First-principles data

[transition-state theory on r2SCAN+rVV10 (no better than guessing on published processes)] bare Si(100), with buckled dimers (p(2×2)) versus amorphous Si2N2O with 1.7 NH2, 3.4 OH and 3.4 NH per nm², initial uptake of GeCl4 with no inhibitor, precursor at 10 Pa (remark: this method missed its lab check on sticking probabilities; first steps on ideal surfaces, not a film's selectivity; one patch of a glass that a learned potential made; the slab has a lower form; this approach missed its lab check on selectivity; uptake on bare Si may be too low): log10 S at 400 °C (S being the uptake rate on bare Si divided by that on Si2N2O) = 3.8, log10 S at 500 °C (S being the uptake rate on bare Si divided by that on Si2N2O) = 3.5, log10 S at 600 °C (S being the uptake rate on bare Si divided by that on Si2N2O) = 3.3